Calculated properties

compound; symmetry; method; remark; result
Ag2PdY3; C2/m; DFT-r2SCAN; -; "unit-cell edge length a 8.771 angstrom; cell length b 5.056 angstrom; unit-cell edge length c 6.216 angstrom; density 7.096 g/cm³; average nearest-neighbour interatomic distance 3.074 angstrom; Pd–neighbour distance averaged over the 8 closest atoms 3.084 angstrom"
Si3C; R3m; DFT-r2SCAN; doubtful: the k-mesh, or the interpolation on it, may be too coarse; "unit-cell edge length a 3.405 angstrom; unit-cell edge length c 17.58 angstrom; density 2.717 g/cm³"